Simulation summary

crystal & space group & case & method & result \\
\hline
Al$_{3}$Se$_{2}$S & C2/m, #12 & ordered variant in C2/m & r2SCAN & DOS within ~0.4 eV of E$_{F}$ 0.377 states/eV per atom; energy relative to the Immm ordering 2.019 meV per atom \\
Fe$_{10}$SnGe & C2/m, #12 & - & PBEsol & DOS within ~0.4 eV of E$_{F}$ 0.864 states/eV per atom; spin polarisation in the vicinity of the Fermi level 6.36 %; largest on-site spin moment 2.368 μ_B \\
MoO$_{2}$ & Pa-3, #205 & - & PBEsol & DOS within ~0.4 eV of E$_{F}$ 0.486 states/eV per atom; spin polarisation in the vicinity of the Fermi level 23.89 %; Voigt–Reuss–Hill shear modulus 112.6 GPa; Hill-averaged Young's modulus 296.0 GPa; elastic stiffness constant C$_{11}$ 405.6 GPa; elastic stiffness constant C$_{12}$ 196.4 GPa \\
TaMo$_{15}$ & Pm-3m, #221 & - & vdW-DF3-opt2 & DOS within ~0.4 eV of E$_{F}$ 0.611 states/eV per atom \\